Calculated properties

Q: What does EAM (force field) give for MgAu8 in I4/mmm?
A: The bulk modulus is 141 GPa.

Q: What does DFT (PBEsol) give for CoPdS2 in P-6m2?
A: The bulk modulus is 130 GPa.

Q: What does PET-OMAD-S (machine-learned potential) give for In3Ga3PSb5 in Pmm2?
A: The bulk modulus is 57 GPa.

Task: estimate the DFT (r2SCAN) result for FeRu2Ga in Fm-3m (at 6 GPa).
Answer: bulk modulus 267 GPa

Task: estimate the hybrid DFT (HSE06) result for TiTe3Se in Ama2.
Answer: bulk modulus 36 GPa

Task: estimate the DFT (PBEsol) result for tantalum monosulfide in P63/mmc.
Answer: bulk modulus 218 GPa

Task: estimate the PET-OMat-S+D3(BJ) (machine-learned potential) result for Li2TeCl6 in P-31c.
Answer: bulk modulus 22 GPa

Task: estimate the hybrid DFT (HSE06) result for CTi2 in P-3m1 (on the lattice of CV2).
Answer: bulk modulus 309 GPa